r2SCAN+rVV10 run on N2O adsorbed on fluorinated β-Ga2O3(010) with 2.9 terminal and 8.7 bridging F per nm², molecular adsorption, coverage 0.73 nm⁻² (remark: the surface is metastable, as it has a lower form) finished: shortest interfacial O-Ga bond, adsorbate O to substrate Ga = 2.14 Å, largest N-O bond length change upon adsorption = 0.020 Å, maximum adsorption-induced N–N bond length change = -0.011 Å